First-principles data

HSE06@PBE gives Ga$_6$In$_2$Te$_3$Se$_5$ in No. 156 (under an applied pressure of 1 GPa) a computed band-gap energy of 1.04 eV.

PBEsol gives MnNi$_2$Co in No. 10 a mean atomic volume of 10.7 Å³ per atom.

r2SCAN+D3(BJ) gives In4Se3S in R3m (-1.6% biaxial strain in the (0001) plane) a CBM effective mass of 0.12 mₑ.

optB88-vdW predicts that HfSiN$_2$O in No. 9 (remark: doubtful: it includes the strain energy of another functional's geometry) has an E$_f$ of -2.08 eV/atom.